## monoclinic ZnB2O4 (space group C2/c)
r2SCAN results
splitting of the top two valence bands: 0.00 eV

## monoclinic HoAuO3 (space group P21/m)
r2SCAN results
splitting of the top two valence bands: 0.47 eV